{"compound": "tetragonal MoSiAs", "space_group": "P4/nmm, tetragonal", "method": "r2SCAN", "bulk elastic modulus [GPa]": 168}
{"compound": "tetragonal NiCo2Mn", "space_group": "P4mm, tetragonal", "method": "PET-OMat-S (machine-learned potential)", "bulk elastic modulus [GPa]": 108}
{"compound": "fcc Ti", "method": "PBE", "bulk elastic modulus [GPa]": 108, "measured": "Ti (P63/mmc): bulk modulus 110 GPa (commercial purity)"}
{"compound": "hexagonal PbSe", "space_group": "P63/mmc, hexagonal", "method": "vdW-DF-cx", "bulk elastic modulus [GPa]": 51, "measured": "PbSe (cubic, Fm-3m): bulk modulus 54 GPa (from elastic constants)"}